{"formula": "orthorhombic NdMg5Ni", "sg": "Cmcm", "case": "(130) surface, no spin", "xc": "PBEsol", "work function φ [eV]": 3.49}
{"formula": "CaScPd2", "sg": "Fm-3m", "case": "(110) surface", "xc": "r2SCAN", "work function φ [eV]": 3.02}
{"formula": "tetragonal Pd3Al2", "sg": "I4/mmm", "case": "(001) surface", "xc": "r2SCAN", "work function φ [eV]": 4.84}
{"formula": "YPd4Si2", "sg": "Pnma", "case": "(410) surface", "xc": "r2SCAN", "work function φ [eV]": 4.24}
{"formula": "orthorhombic Ta3WRu", "sg": "Cmcm", "case": "(001) surface", "xc": "r2SCAN", "work function φ [eV]": 4.65}
{"formula": "tetragonal Hf2Ge", "sg": "I4/mcm", "case": "(101) surface", "xc": "r²SCAN+rVV10", "work function φ [eV]": 3.57}
{"formula": "orthorhombic Ir2Al3", "sg": "Immm", "case": "(110) surface", "xc": "r2SCAN", "work function φ [eV]": 4.84}
{"formula": "rhombohedral Sc4P3Te", "sg": "R-3m", "case": "(0001) surface", "xc": "r2SCAN", "work function φ [eV]": 4.70}
{"formula": "LaVGe3", "sg": "P63/mmc", "case": "(10-10) surface", "xc": "r²SCAN+rVV10", "work function φ [eV]": 3.88}
{"formula": "orthorhombic Sm2Ir3Ga9", "sg": "Cmcm", "case": "(110) surface", "xc": "r2SCAN", "work function φ [eV]": 4.49}
{"formula": "orthorhombic K3Hg8In3", "sg": "Immm", "case": "(110) surface", "xc": "r²SCAN+rVV10", "work function φ [eV]": 2.63}
{"formula": "PtCu2Zn", "sg": "P4/mmm", "case": "(212) surface", "xc": "r2SCAN", "work function φ [eV]": 4.66}
{"formula": "tetragonal Ta4Nb4Ru", "sg": "I4/mmm", "case": "(210) surface", "xc": "r2SCAN", "work function φ [eV]": 4.00}
{"formula": "triclinic MgZr6N", "sg": "P-1", "case": "(-112) surface", "xc": "r2SCAN", "work function φ [eV]": 3.51}
{"formula": "monoclinic Ba4Pd", "sg": "P2/m", "case": "(100) surface", "xc": "r2SCAN", "work function φ [eV]": 2.36}
{"formula": "rhombohedral Zr3O", "sg": "R-3c", "case": "(11-23) surface", "xc": "r2SCAN", "work function φ [eV]": 3.68}
{"formula": "orthorhombic HfZnAl", "sg": "Imma", "case": "(103) surface", "xc": "PBEsol", "work function φ [eV]": 4.11}
{"formula": "CaF2-type CoSi2", "case": "(110) surface, no spin", "xc": "r²SCAN+rVV10", "work function φ [eV]": 5.05, "experiment": "CoSi2 (Fm-3m): work function 4.4 eV"}
{"formula": "orthorhombic NbW", "sg": "Cmmm", "case": "(112) surface", "xc": "r2SCAN", "work function φ [eV]": 4.20}
{"formula": "rhombohedral La2Zn12Al5", "sg": "R-3m", "case": "(10-11) surface", "xc": "r2SCAN", "work function φ [eV]": 3.86}
{"formula": "orthorhombic MoFe2B4", "sg": "Immm", "case": "(015) surface", "xc": "r2SCAN", "work function φ [eV]": 4.66}
{"formula": "orthorhombic Sc3Sb2Se", "sg": "Immm", "case": "(010) surface", "xc": "r2SCAN", "work function φ [eV]": 3.54}
{"formula": "testibiopalladite (PdSbTe)", "case": "(201) surface", "xc": "r2SCAN", "work function φ [eV]": 4.72}
{"formula": "hexagonal Sc3Hf2Sb3", "sg": "P63/mcm", "case": "(10-10) surface", "xc": "r2SCAN", "work function φ [eV]": 3.38}